the gas-phase dissociative ionization e⁻ + Me2NNH2 → CH3N(CH2)NH2⁺ + H + 2 e⁻, parent molecule: 1,1-dimethylhydrazine | PBE0-D3(BJ)//ωB97X-D3(BJ) | thermochemical threshold energy at 0 K: 9.40 eV
the aqueous equilibrium [Au(NH3)3(H2O)]³⁺ ⇌ [Au(NH3)3(OH)]²⁺ + H⁺ | ωB97M-V/SMD//B3LYP-D4 with 12 explicit outer waters (remark: this method missed its lab check; the method's mean absolute error on like measurements is 1.6 log units) | pKa at 25 °C: 0.8 | standard Gibbs energy of reaction at 25 °C: 4.3 kJ/mol
the reaction cyclo[C(CH2)CCHCHCH]* + O* → cyclo[C(CH)CCHCHCH]* + OH* on Pt(111) | rev-vdW-DF2 (remark: not checked against measurements) | reaction energy (each species adsorbed separately): 0.34 eV
InGaZnO$_{4}$ in the amorphous state, O atom (neighbours Zn at 1.93 Å (which has 4 O), Zn at 2.04 Å (5 O), In at 2.12 Å (5 O)), defect-free quenched configuration #3, spectral broadening 1 eV, measured ZnO peak used as the energy calibration standard | r²SCAN with half a core hole (remark: not checked against measurements; a learned potential made the glass) | peak cross-section of the O K-edge absorption (1st of 3 peaks): 0.96 Mb | peak cross-section of the O K-edge absorption (2nd of 3 peaks): 0.87 Mb | peak cross-section of the O K-edge absorption (3rd of 3 peaks): 0.86 Mb
reaction Al(EtCp)(CH3)2* → Al(EtCp)(CH3)* + CH3* on Al/Ir-terminated IrAl(110) | harmonic transition-state theory on r²SCAN+rVV10//rev-vdW-DF2 (remark: the same calculation in rev-vdW-DF2 missed its lab check on barriers) | log10 of the forward rate constant in s⁻¹ (200 °C): 10.7 | log10 of the forward rate constant in s⁻¹ (300 °C): 11.1 | log10 of the forward rate constant in s⁻¹ (400 °C): 11.3 | log10 of the backward rate constant in s⁻¹ (300 °C, per site at unit coverages): 7.4 | log10 of the reaction probability per collision from the gas (300 °C): 0.0
Sb–Ta pair (neutral atoms, isolated), ΔE = E$_{pair}$ − ΣE_atom, lowest electronic state identified | scalar-relativistic Hartree-Fock (remark: not checked against measurements) | interaction energy (0.9 Å apart): 455.7 eV | interaction energy (1 Å apart): 292.1 eV
dissociation of adsorbed MoOCl$_{3}$ into adsorbed MoOCl$_{2}$ and Cl on Mo/N-terminated β-Mo$_{2}$N(001) | RPBE//rev-vdW-DF2 (remark: this method puts whole depositions too far uphill) | reaction energy (each species adsorbed separately): 0.19 eV
lone copper atom on a free-standing one-layer 1H-TaS$_{2}$ membrane with one missing S atom in the top face | r²SCAN+rVV10 on rev-vdW-DF2 geometries (remark: this method missed its lab check; noisy, as this method makes the sheet falsely magnetic) | binding energy (at its deepest site, against the free atom, positive if bound): 3.28 eV | energy relative to the free atom (at the transition state for passing through): -0.67 eV | energy relative to an adatom on the pristine sheet (at its deepest site): -0.04 eV | energy relative to an adatom on the pristine sheet (at the transition state for passing through): 2.57 eV
aqueous cleavage of the Sn-O bond of Sn(OH)3-OIn(OH)2(H2O) (a cluster model of an oxide of In, Ga, Zn or Sn, such as IGZO or ITO) by HF2⁻, 3 extra explicit H2O, [etchant] = 1 M, incoming ligand coordinates to the metal first | r²SCAN-D4/SMD//B3LYP-D4 (remark: this method missed its lab check; the metal has fewer neighbors than in many solids, so may react far more easily than its film; the metal may hold too few waters; ωB97M-V's barriers on metals are below measured ones; forms with a further bridge, which can be much lower, were left out) | Gibbs energy barrier at 25 °C (largest rise from the reactants or any minimum reached first): 55.2 kJ/mol | log10 of the Eyring rate per bond in s⁻¹ (25 °C, 1 mol/L of etchant): 3.1
In$_{2}$O$_{3}$ in the amorphous state, In atom (bonded to 6 O; 3.81 Å from the defect) at an O vacancy holding one H (charge -1; as H on metal; the missing O was bonded to 3 In; nearest metals In at 2.1 Å, In at 2.4 Å, In at 2.5 Å, In at 3.2 Å and In at 3.6 Å) | r2SCAN (remark: not checked against measurements; a learned potential made the glass; it may ionize in a larger cell; metals trap two of the electrons, and in HSE06 such forms are almost never as stable as charge +1; includes a lasting rearrangement of the glass; without the cell's charged background, about 0.2 eV higher per unit of positive charge; with the core hole its sign may differ) | initial-state In 1s binding-energy shift (relative to its element's mean in the defect-free film): -0.35 eV | initial-state In 1s binding-energy shift (relative to the same atom without the defect): -0.05 eV
gas-phase ion-pair formation e⁻ + BH2(OMe) → BH(OMe)⁺ + H⁻ + e⁻ | CCSD(T)//ωB97X-D3(BJ) (remark: not checked against measurements) | thermochemical threshold energy at 0 K: 10.04 eV
CH$_{4}$ adsorption complex on an isolated two-dimensional MoS$_{2}$ single layer, adsorbed without dissociation, 0.72/nm² | HSE06-D3//r²SCAN+rVV10 (remark: not checked against measurements) | adsorption energy (negative if bound): -0.17 eV
gas-phase dissociative electron attachment e⁻ + n-Si4H10 → SiH3SiH2SiH2⁻ + SiH3, parent molecule: tetrasilane | CCSD(T)//ωB97X-D3(BJ) (remark: not checked against measurements) | thermochemical threshold energy at 0 K: 1.17 eV
In-Ga-O in the amorphous phase (In:Ga at. ratio 1:1), O atom (bonded to 2 In and 1 Ga at 1.85 to 2.09 Å), defect-free, melt-quenched sample 2 | LAK on r²SCAN geometries (remark: such values missed their lab check; a learned potential made the glass; the sign means little, as η is near 1) | quadrupole coupling C_Q of ¹⁷O: -4.42 MHz
second intermediate in the aqueous cleavage of the Si-C bond of Si(OH)3-C(SiH3)3 (a cluster model of SiC or SiCO) by HF, 3 further explicit waters, etchant at 1 mol/L, associative path; at this point: with the bond broken and a new group on the center | B3LYP-D4/C-PCM | Si-C distance (bond to the leaving group): 4.751 Å | Si-F distance (new bond): 1.608 Å | angle between the new bond and the bond to the leaving group: 152 degrees
Y,Ta-codoped polar orthorhombic Hf$_{0.5}$Zr$_{0.5}$O$_{2}$ (Pca2₁) with 6.25% Y and 6.25% Ta on the cation sites, (001)-oriented film at +2% biaxial strain, single Hf$_{14}$Zr$_{14}$Y$_{2}$Ta$_{2}$O$_{64}$ special quasirandom structure | PBEsol (remark: not checked against measurements) | lattice constant a: 5.352 Å | lattice constant b: 5.145 Å | lattice constant c: 5.007 Å
the reaction AlHI* → AlI* + H* on Cu(111) | rev-vdW-DF2 (remark: this method puts whole depositions too far uphill; an adsorbate has partly split) | reaction energy (each species adsorbed separately): -0.02 eV
the reaction NO* → N* + O* on Al/Co-terminated CoAl(110) | r²SCAN+rVV10//rev-vdW-DF2 (remark: the same calculation in rev-vdW-DF2 missed its lab check; the slab's lower magnetic state isn't used) | activation barrier from the adsorbed reactant: 0.27 eV
Ru_4 on clean W-terminated WC(0001), lowest-energy 3D or upright configuration | r²SCAN+rVV10 | shortest Ru-Ru distance within the cluster: 2.53 Å | shortest distance to a surface W atom: 2.51 Å | net Bader charge on the cluster: -1.17 e | net Hirshfeld spin moment on the cluster: 3.0 μB | adhesion energy against the free cluster frozen in this shape (positive if bound): 12.57 eV
reaction TiCl$_{4}$(PH$_{3}$)(g) → TiCl$_{3}$(PH$_{3}$)(g) + Cl(g) | ωB97M-V//ωB97X-D3(BJ) (remark: not checked against measurements) | bond dissociation energy at 0 K: 3.05 eV
cubic Dy$_{2}$O$_{3}$, P at an interstitial site (P$_{i}$), Δμ$_{i}$ = 0 for all elements, relative to the elemental phases | HSE06 (remark: a lower state may be missing; the guest's 4f shell is frozen; not checked against measurements) | formation energy with Fermi level in mid gap: 2.27 eV | most stable charge with Fermi level in mid gap: 3 e | formation energy with Fermi level at valence band top (charge +3): -5.93 eV | formation energy with Fermi level at valence band top (charge +1): 0.72 eV | formation energy with Fermi level at valence band top (charge -1): 8.16 eV | formation energy with Fermi level at valence band top (charge -3): 16.31 eV
lutetium and niobium co-doped tetragonal-phase ZrO$_{2}$ (P42/nmc), at 3.12% and 3.12% of cation sites, respectively, unstressed, disorder represented by a single Zr$_{30}$LuNbO$_{64}$ quasirandom cell | r²SCAN+rVV10 (remark: not checked against measurements) | shortest edge of the pseudocubic cell: 5.082 Å | middle edge of the pseudocubic cell: 5.086 Å | longest edge of the pseudocubic cell: 5.203 Å
GaN (P6$_{3}$mc), ordered alloy with Al substituting for 1 of 4 Ga atoms, wurtzite, charge-neutral Ga$_{3}$AlN$_{4}$ cell, space group P3m1, Al occupying entire (0001) planes, (10$\bar{1}$0)[$\bar{1}$2$\bar{1}$0] shear with all other stress components relaxed | RPBE (remark: not checked against measurements; earlier instabilities weren't tested) | ideal shear strength (first peak of the true stress): 18.7 GPa | engineering shear strain at the peak stress: 28 % | change in the ideal shear strength from the pure host's: 0.8 %
W vacancy in free-standing monolayer 2H-WSe$_{2}$ under 4% biaxial tensile strain | rev-vdW-DF2 | most stable charge with Fermi level in mid gap: 0.00 e
*CH$_{3}$CHOH → *CH$_{3}$CHO + *H over Ru(0001) | harmonic transition-state theory on RPBE//rev-vdW-DF2 | log10 of the forward rate constant in s⁻¹ (200 °C): 7.3 | log10 of the forward rate constant in s⁻¹ (300 °C): 8.4 | log10 of the forward rate constant in s⁻¹ (400 °C): 9.1 | log10 of the backward rate constant in s⁻¹ (300 °C, per site at unit coverages): 3.6
Mo$_{6}$Se$_{8}$Tl (R$\bar{3}$), DFT-r2SCAN optimised crystal structure | PBEsol + Boltzmann transport with a constant mean free path (remark: not checked against measurements) | transverse orbital magnetoresistance Δρ/ρ (averaged over three axes, with field times mean free path at 100 T nm): 1.9 % | transverse orbital magnetoresistance Δρ/ρ (averaged over three axes, with field times mean free path at 1000 T nm): 55 % | longitudinal orbital magnetoresistance Δρ/ρ (averaged over three axes, with field times mean free path at 100 T nm): 1.0 % | longitudinal orbital magnetoresistance Δρ/ρ (averaged over three axes, with field times mean free path at 1000 T nm): 25 %
N-doped amorphous In-Ga-O (one N_O, In:Ga = 2:1), at an O site with original In–O bond lengths of 2.14, 2.16, 2.20 and 2.38 Å | HSE06 (relaxed in HSE06) (remark: a learned potential made the glass; not checked against measurements, and a related check on crystals missed; the RPA puts such levels lower in energy; one site in one model) | transition level below conduction band (+1/-1): 0.65 eV
diffusion of the Al self-interstitial in bulk NiAl | RPBE+D4 (remark: the same calculation in r2SCAN missed its lab check; the defect's lowest form includes an antisite, and might come apart) | migration barrier: 0.28 eV
Si(NH$_{2}$)$_{2}$F-NHSiH$_{3}$ + H$_{3}$PO$_{4}$ reaction in water (Si–N bond breaking, silicon nitride cluster model), 1 further explicit water, etchant at 1 mol/L, associative path | ωB97M-V/SMD//B3LYP-D4 (remark: this method missed its lab check) | Gibbs energy of the reactant complex relative to the separated reactants (25 °C): 5.1 kJ/mol | Gibbs energy of the first transition state relative to the separated reactants (Si-O forms, 25 °C): 10.7 kJ/mol | Gibbs energy of the first intermediate relative to the separated reactants (adduct, 25 °C): -41.5 kJ/mol | Gibbs energy of the second transition state relative to the separated reactants (2 H transfers, 25 °C): -22.3 kJ/mol | Gibbs energy of the second intermediate relative to the separated reactants (adduct, 25 °C): -68.8 kJ/mol | Gibbs energy of the third transition state relative to the separated reactants (Si-O forms, 25 °C): -40.6 kJ/mol
Pca2₁ Hf$_{0.5}$Zr$_{0.5}$O$_{2}$ with 6.25% Gd on cation sites, compensated by vacancies on 1.56% of O sites, (111) film, +3% biaxial strain, Hf$_{15}$Zr$_{15}$Gd$_{2}$O$_{63}$ SQS cell, homogeneous polarization switching via Pbcm with O crossing the cation planes | r²SCAN+rVV10 | mean travel of the anions relative to the cations: 0.811 Å | effective charge of an anion over its travel: -2.02 e
amorphous SiO$_{2}$ surface with an OH density of 4.1 nm⁻², full inhibitor layer of trimethoxy(propyl)silane (bound by Si(nPr)(OMe)3 + H* → SiC5H13O2* + CH4O), 1.45 nm² supercell, coverage of 2.8 molecules/nm² | r²SCAN+rVV10 (remark: one patch of a glass that a learned potential made; the slab has a lower form; this layer may not form) | diameter of the widest opening once the most weakly held molecule is removed: 4.2 Å | fraction of the surface covered by the molecules' van der Waals spheres: 0.97 | diameter of the widest opening: 0.7 Å | mean height of the molecules' top atoms above the surface: 4.7 Å
amorphous indium gallium zinc oxide with an atomic ratio of In:Ga:Zn = 1:3:2, O atom (bonded to 1 In, 1 Ga and 1 Zn; 2.90 Å from the defect) at an O vacancy holding one H (charge -1; as H on metal; the missing O was bonded to 2 In, 1 Ga and 1 Zn; nearest metals Ga at 1.8 Å, In at 1.9 Å, Zn at 2.6 Å, In at 3.0 Å and Ga at 3.6 Å) | r2SCAN (remark: such values missed their lab check; a learned potential made the glass; it may ionize in a larger cell; metals trap two of the electrons, and in HSE06 such forms are almost never as stable as charge +1) | quadrupole coupling C_Q of ¹⁷O: 5.23 MHz | field-gradient asymmetry η: 0.43